First-principles data

Q: What does SG4 give for Sn_V in hexagonal V₂NAs (P6₃/mmc) (1 in 16)?
A: The D(E) averaged from about 0.4 eV below to about 0.4 eV above EF is 0.752 states/eV per atom.

Task: estimate the vdW-DF-C09 result for monoclinic CoCu₂Al₈ (C2/m).
Answer: D(E) averaged from about 0.4 eV below to about 0.4 eV above EF 0.314 states/eV per atom

Task: estimate the TM result for monoclinic NbWPd₂Si₂ (P2₁/m).
Answer: D(E) averaged from about 0.4 eV below to about 0.4 eV above EF 0.473 states/eV per atom

Task: estimate the HSE06 result for V_Ga⁰ in tetragonal Ba₃GaO₅ (I4/mcm) (36-atom cell).
Answer: D(E) averaged from about 0.4 eV below to about 0.4 eV above EF 0.466 states/eV per atom

Q: What does TPSS give for B_S in B1 scandium monosulfide (12.5% B)?
A: The D(E) averaged from about 0.4 eV below to about 0.4 eV above EF is 0.373 states/eV per atom.

Task: estimate the PBEsol result for V_Sc⁰ in tetragonal ScPt₂Zn (I4/mmm) (32-atom cell).
Answer: D(E) averaged from about 0.4 eV below to about 0.4 eV above EF 0.310 states/eV per atom

Task: estimate the r2SCAN+D3(BJ) result for Br_Se (site 1 of 3) in trigonal TaSn₂S₃Se₃ (P3m1) (8.33% Br).
Answer: D(E) averaged from about 0.4 eV below to about 0.4 eV above EF 0.330 states/eV per atom

Task: estimate the LDA result for monoclinic ordered La₄SbTe₂Se₀.₅S₀.₅ (C2/m).
Answer: D(E) averaged from about 0.4 eV below to about 0.4 eV above EF 0.581 states/eV per atom

Q: What does r2SCAN give for monoclinic Hf₂MoTi₂S₅Se₅ (Cm)?
A: The D(E) averaged from about 0.4 eV below to about 0.4 eV above EF is 0.228 states/eV per atom, the near-EF spin polarization is 36.69 % and the maximum local spin moment is 1.317 μ_B.

Task: estimate the LDA result for Zn substituting for Cu in BaMgCu2Si2 (P-3m1) (25% Zn).
Answer: D(E) averaged from about 0.4 eV below to about 0.4 eV above EF 0.400 states/eV per atom

Task: estimate the SOGGA result for V_Ti⁰ in hexagonal Ti₂IrAl₃ (P6₃/mmc) (36-atom cell).
Answer: D(E) averaged from about 0.4 eV below to about 0.4 eV above EF 0.894 states/eV per atom, near-EF spin polarization 2.83 %, total magnetic moment per cell 3.628 μ_B and maximum local spin moment 0.369 μ_B

Q: What does PBEsol give for tetragonal V₄Ru₄Ni₅ (I4/m)?
A: The D(E) averaged from about 0.4 eV below to about 0.4 eV above EF is 0.985 states/eV per atom.

Task: estimate the PBEsol result for Au substituting for Pd (next to 8 Pd and 4 Pt) in Pt2Pd3 (I4/mmm) (1 in 15).
Answer: D(E) averaged from about 0.4 eV below to about 0.4 eV above EF 1.573 states/eV per atom

Task: estimate the SG4 result for orthorhombic ordered SrSi₀.₂₅Ge₀.₇₅ (Pmm2).
Answer: D(E) averaged from about 0.4 eV below to about 0.4 eV above EF 0.428 states/eV per atom

Task: estimate the r2SCAN result for Sb_Si (next to 1 Ge and 3 Si) in trigonal ordered Sn₀.₂₅Si₀.₂₅Ge₀.₅ (P3m1) (1 in 8).
Answer: D(E) averaged from about 0.4 eV below to about 0.4 eV above EF 0.221 states/eV per atom

Q: What does PBEsol give for Zr substituting for La in MgLa2Zn (P4/mmm) (1 in 16)?
A: The D(E) averaged from about 0.4 eV below to about 0.4 eV above EF is 0.928 states/eV per atom.